Simulation summary

Task: estimate the r2SCAN with half a core hole result for an O atom (neighbours In at 2.11 Å (which has 5 O), In at 2.22 Å (6 O), In at 2.23 Å (6 O), In at 2.26 Å (6 O)) in amorphous In2O3 (a-In2O3) (defect-free, quenched sample 1, 1 eV broadening, energy scale calibrated to ZnO's measured peak) (remark: such values missed their lab check; a learned potential made the glass).
Answer: O K-edge absorption onset at a cross section of 0.25 Mb 531.24 eV, O K-edge XAS intensity-weighted average energy (IWAE, 528–548 eV) 538.41 eV, location of the 1st of 2 maxima in the O K-edge absorption cross-section 533.0 eV and O K-edge NEXAFS peak energy (2nd peak out of 2) 536.9 eV

Q: What does LAK on r2SCAN geometries give for an H atom (neighbours In at 1.78 Å (which has 5 O), In at 1.98 Å (5 O); nearest O at 2.61 and 2.65 Å) at interstitial H (charge -1; as H on metal; nearest metals In at 1.8 Å, In at 2.0 Å, Ga at 3.2 Å, In at 3.3 Å and Zn at 3.5 Å) in amorphous phase of In-Ga-Zn-O with 10:1:1 cation stoichiometry (remark: such values missed their lab check, which had only other elements; a learned potential made the glass; usually not the lowest form at this charge)?
A: The ²H quadrupole coupling constant C_Q is 0.073 MHz and the electric-field-gradient (EFG) asymmetry η is 0.19.

Q: What does B3LYP-D4/C-PCM with no outer waters give for the dication [Ga(CH3N5)(OH)(H2O)4]²⁺ in water (octahedral, singlet, ligand bound by 1 ring N, protonated at ring N; ligand, in any protonation state: 5-aminotetrazolate)?
A: The length of the bond between Ga and the ring N of the ligand is 2.036 angstrom, the Ga–O(hydroxide) bond distance is 1.860 angstrom, the distance from Ga to the nearest coordinated water oxygen is 2.048 angstrom and the d_max(Ga–OH2) is 2.063 angstrom.

Q: What does HSE06-D3(BJ)//r2SCAN+rVV10 give for an inhibitor layer of acetic acid (bound by AcOH + OH* → C2H3O2* + H2O) on methylated amorphous SiO2 with 2.8 Si-CH3/nm² and 1.4 OH/nm² (model of SiOCH) (1.45 nm² cell) (remark: r2SCAN+rVV10 missed its lab check on layers' densities and losses; another form might fill its gaps; one patch of a glass that a learned potential made; the slab may have a lower form)?
A: The coverage-dependent reaction energy per added molecule (0 to 0.7 molecules per nm²) is 0.01 eV and the coverage-dependent reaction energy per added molecule (0.7 to 1.4 molecules per nm²) is 0.81 eV.

Q: What does a collision-limit estimate on r2SCAN-D4//PBE0-D3(BJ) give for the gas-phase reaction MoF3Cl2 → MoF3Cl + Cl (remark: not checked against measurements)?
A: The log10(k∞,max/s⁻¹) at 200 °C is -13.1, the log10(k∞,max/s⁻¹) at 300 °C is -7.8 and the log10(k∞,max/s⁻¹) at 400 °C is -4.2.

Q: What does ωB97M-V//r2SCAN+rVV10 give for AlMe2Cl adsorbed on hydroxylated β-Ga2O3(010), with 5.8 terminal OH and 5.8 bridging OH per nm² (coverage 0.73 per nm², intact) (remark: not checked against measurements)?
A: The adsorption energy relative to half a free dimethylaluminium chloride molecule, [AlMe2Cl]2 is -1.33 eV.

Q: What does HSE06 on r2SCAN geometries give for an In atom (bonded to 5 O and 1 H; to 6 O without the defect; 2.15 Å from the defect) at an O vacancy holding two H (charge +2; as one H on metal and a hydroxyl; the missing O was bonded to 1 In, 1 Ga and 1 Zn; nearest metals Ga at 1.8 Å, Zn at 2.1 Å, In at 2.1 Å, Ga at 3.0 Å and Zn at 3.6 Å) in amorphous phase of In-Ga-Zn-O with 2:1:1 cation stoichiometry (remark: such values missed their lab check, which had only other elements; a learned potential made the glass; includes a lasting rearrangement of the glass)?
A: The C_Q(¹¹⁵In) is -269 MHz.

Q: What does DD-RSH-CAM give for a Si substitutional on Dy in cubic Dy2O3 (substitutional on Wyckoff letter d (multiplicity 24), surrounded by 6 oxygen atoms averaging 2.28 Å away) (remark: this charge state isn't settled)?
A: The nearest-neighbour distance d_NN of Si (neighbour: O), charge +1 is 1.66 angstrom, the Si off-site displacement, q = +1 is 0.35 angstrom, the nearest-neighbour distance d_NN of Si (neighbour: O), charge 0 is 1.64 angstrom, the Si off-site displacement, q = 0 is 0.37 angstrom, the nearest-neighbour distance d_NN of Si (neighbour: O), charge -2 is 1.68 angstrom and the Si off-site displacement, q = -2 is 1.06 angstrom.

Q: What does r2SCAN+rVV10 give for the reaction Si-O + NH3 → Si-NH2 + H-O of one molecule with one Si-O bond in Si27C18O45H54 model of organosilicate glass (SiCOH) with a methyl-to-silicon ratio of 2:3 (at one 1.63 Å bond picked for a low transition state, with the attacked Si bonded to 4 O, and the leaving O to 2 Si at an angle of 126° to the bond) (remark: barely checked against measurements; the glass is a bond-switching model; probably about 0.2 eV too low, to judge by coupled cluster on molecules)?
A: The E(TS) − E(free molecule) − E(empty glass) is 0.93 eV and the energy barrier relative to the most stable pre-reaction complex at the bond is 1.34 eV.

Task: estimate the DFT (r2SCAN) result for an O atom (bonded to 2 In and 2 Zn; 3.29 Å from the defect) at interstitial H (charge -1; as a hydroxyl; nearest metals Zn at 2.4 Å, Zn at 2.4 Å, Zn at 2.5 Å, In at 2.8 Å and In at 2.9 Å) in amorphous In-Ga-Zn oxide (In:Ga:Zn = 3:1:2) (remark: such values missed their lab check; a learned potential made the glass; metals trap two of the electrons, and in HSE06 such forms are almost never as stable as charge +1).
Answer: ¹⁷O C_Q -0.95 MHz and electric-field-gradient (EFG) asymmetry η 0.75

Q: What does r2SCAN ΔSCF give for P substituting for S paired with a S vacancy (P_S–V_S) in 2H-MoS2 (space group No. 194) (2H polytype, at the measured lattice, charge -1, atom: S with 3 Mo at 2.36 to 2.37 Å, 3.2 Å from the defect) (remark: such values missed their lab check, which had only other elements)?
A: The S 2p XPS chemical shift relative to the defect-free host is -0.51 eV, the initial-state S 2p binding-energy shift with respect to the pristine crystal is -0.56 eV and the screening contribution to the S 2p binding-energy shift with respect to the pristine crystal is 0.05 eV.

Task: estimate the scalar-relativistic Hartree-Fock result for a neutral Cu atom interacting with a neutral Pd atom in vacuum (lowest electronic state found, head-on collision, by centre-of-mass energy) (remark: not checked against measurements).
Answer: internuclear separation at closest approach for E = 1000 eV 0.610 angstrom and internuclear separation at closest approach for E = 3000 eV 0.4403 angstrom